missing As atom near the interface of an Al2O3 film on In0.5Ga0.5As(110), 0.6 Å into the In0.5Ga0.5As from interface 1, the upper (110) face of In0.5Ga0.5As against Al2O3, at a site bonded to 1 Al + 2 Ga + 1 In by HISS (remark: one site in one model; includes a wider rearrangement of the stack; not converged with the cell's size; the same calculation in HSE06 missed its lab check) → effective U for charge state 0 -0.45 eV